First-principles data

[optB88-vdW] AgLi3 [Fm-3m, cubic], neutral lithium-on-silver antisite, supercell size: 32 atoms: N(E) within ~0.4 eV of E_F = 0.362 states/eV per atom
[GGA-PBEsol] VTiBe4 [F-43m, cubic], zirconium-for-titanium substitution, x_Zr = 25%: unit cell dimension a = 6.311 Å, mean dopant–neighbour distance over the 16 closest atoms = 2.687 Å, volume change per atom = 2.654 %
[DFT-LDA] InPS4 [I-4], Si substituting for P, 1 in 5: unit cell dimension a = 5.457 Å, c = 9.088 Å, mean dopant–neighbour distance over the 4 closest atoms = 2.113 Å, volume change per atom = -0.154 %
[rigid-ion Morse (force field)] BaSr3Zr2Sn2O12 [I4mm]: highest Γ-point phonon frequency of the simulation cell = 971.8 cm⁻¹
[SCAN] AlGaP2 (100) surface [P-4m2, tetragonal], thickness t = 17.5 Å (remark: doubtful: it includes the strain energy of another functional's geometry): specific surface energy = 0.99 J m⁻²
[MACE-MPA-0 (machine-learned potential)] pseudobrookite TiFe2O5 (001) surface, thickness t = 5.1 Å (remark: not the ground state): specific surface energy = 1.04 J m⁻²
[GGA-PBEsol] Al6P2As3Sb [Cm, monoclinic]: average electron effective mass = 0.32 mₑ
[GGA-PBEsol] Zn2Cu5 (001) surface [C2/m, monoclinic], thickness t = 5.8 Å: vacuum work function = 4.47 eV